With r2SCAN+D3(BJ), we obtain for trigonal Pt₂Se₃Te (P3m1, trigonal) (uniaxial [11̄00] strain of +1%) a mean density of states in a window of roughly ±0.2 eV centred on E_F of 0.260 states/eV per atom, a strain energy per atom of 0.795 meV per atom and a uniaxial normal stress (compression negative) of 1.203 GPa.
With PBEsol, we obtain for trigonal Zr₂VC₃ (P3̄m1, trigonal) an elastic constant C33 of 482.5 GPa, an elastic constant C44 of 195.1 GPa, an intraband plasma frequency ω_p (isotropic average) of 3.705 eV, an intraband plasma frequency ω_p (E ∥ ab) of 3.474 eV, a Drude ħω_p (c-axis component) of 4.130 eV and a ⟨ρλ⟩ (orientational average) of 13.73 10⁻¹⁶ Ω m².
Calculations on Cs2TaSBr5 (I4mm) with r2SCAN+rVV10 yield a formation enthalpy of -1.8 eV per atom.
With PET-MAD-S 1.6 (machine-learned potential), we obtain for rhombohedral MgZn₃S₄ (R3m, rhombohedral) (at the lattice parameters of MgZn₃Se₄) a min. optical phonon freq. at Γ (imag. as negative) of 55.82 cm-1.
With r2SCAN, we obtain for rhombohedral MgHgZn₃S₅ (R3m, rhombohedral) a crystallographic density D_x of 4.514 g cm⁻³, a mean distance to the closest neighbouring atom of 2.366 Å, a lattice parameter along the a axis of 3.909 Å, a length of lattice vector c of 48.48 Å and a mean distance between the magnesium site and the 4 closest atoms of 2.426 Å.
With HSE06, we obtain for hexagonal Mg₂W₃O₈ (P6₃mc, hexagonal) (remark: doubtful: the cells may differ in a second way, such as a distortion that only some of them made, so their differences needn't come from the stated change) a computed band gap of 2.1 eV.
Calculations on W2AlGaS8 (Cm) (+4.5% shear strain between [010] and [100]) with HSE06 yield a computed minimum direct energy gap of 1.027 eV.
With optB88-vdW, we obtain for trigonal Hf₂SnS₂Se₄ (P3m1, trigonal) ((0001) plane strained biaxially by -3%) a cell volume per atom of 24 Å3/atom.
With r2SCAN, we obtain for Ta4GaGe (I422) a lattice parameter along the a axis of 6.250 Å, a length of lattice vector c of 5.141 Å, a crystallographic density D_x of 14.33 g cm⁻³, a mean distance to the closest neighbouring atom of 2.644 Å and a mean separation ⟨d⟩ between gallium and its 10 closest neighbors of 2.659 Å.
Calculations on trigonal Ga₃AlP₂Sb₂ (P3m1, trigonal) with PBEsol yield an elastic constant C33 of 142.6 GPa, an elastic constant C44 of 29.28 GPa, a polycrystalline Poisson's ratio ν (Hill average) of 0.263, an empirical Vickers hardness estimate of 5.509 GPa, an aggregate compressional wave velocity V_P of 4.938 km s⁻¹ and a polycrystalline transverse sound velocity of 2.802 km s⁻¹.
Calculations on CsRb5Cl2Br4 (C2/m) with PBEsol yield a formation enthalpy of -1.9 eV per atom.
With PET-OMAD-S+D3(BJ) (machine-learned potential), we obtain for trigonal HfZr₂S₂Se₄ (P3m1, trigonal) ((0001) plane strained biaxially by +1.5%) a min. optical phonon freq. at Γ (imag. as negative) of 30.21 cm-1.